Calculated properties

Formula, Symmetry, Theory, Remark, Result
ZnGeO₃, "Amm2, no. 38", PBE0+SOC, -, calculated band-gap energy 4.1 eV
TaPtGa, "F4̄3m, no. 216", DFT (PBEsol), doubtful, total (electronic + ionic) dielectric constant 26
V₃CN₂, "Immm, no. 71", DFT (r2SCAN), doubtful, directionally averaged bare plasma frequency 5.814 eV; direction-averaged resistivity scaling figure of merit (ρ0λ) 6.110 10⁻¹⁶ Ω m²
CaIrGaZn, "R3m, no. 160", DFT (PBEsol), -, elastic stiffness constant C13 34.99 GPa; elastic stiffness constant C33 91.13 GPa; elastic stiffness constant C44 18.65 GPa; directionally averaged bare plasma frequency 4.675 eV; ab-plane unscreened plasma frequency 5.504 eV; Drude plasma energy ħω_p along the c axis 2.233 eV